Simulation summary

Crystal  Space group  Case  Theory  Remark  Result
RuNi2Al3  P4/mmm  -  DFT (r2SCAN)  -  formation enthalpy -0.7 eV per atom
SrIrBN (100) surface  P4/nmm  16.9 Å thick  HSE12  doubtful: it includes the strain energy of another functional's geometry  surface energy per unit area 1.5 J m-2
Ag2Cu3Al8  Cmmm  In substitutional on Ag (In_Ag), site fraction 1/4  DFT-PBEsol  -  N(E) within ~0.4 eV of EF 0.291 states/eV per atom
Pt5Au  P4/mmm  -  DFT-PBEsol  -  computed E_gap 0.0 eV
Cs4CdZnPb2  C2/m  neutral Cd vacancy, 32-atom cell  DFT (LDA)  -  computed ε(lowest unoccupied) − ε(highest occupied) 0.000 eV
Mg2PtSn (0001) surface  P6_3/mmc  12.6 Å thick  AM05  -  work function Φ 2.1 eV
Nb2Sn2S7Se  P3m1  neutral S vacancy (V_S) (site 6 of 7), 36 atoms per supercell, pure elements as reference  DFT (r2SCAN)  doubtful: it includes the strain energy of another functional's geometry  energy of formation 2.2 eV
MgY2Se3  -  (001) film, about 9 Å thick (on the ordered crystal's own axes), with Lu for the outermost Y  DFT-PBEsol  -  work function Φ 2.5 eV